First-principles data

According to DFT-r2SCAN, tetragonal HfZrMoPt [P4mm, #99] has a single-crystal elastic constant C11 of 269 GPa, a single-crystal elastic constant C12 of 151 GPa, a single-crystal elastic constant C13 of 115 GPa, a single-crystal elastic constant C33 of 287 GPa, a single-crystal elastic constant C44 of 48.7 GPa and a single-crystal elastic constant C66 of 55.2 GPa.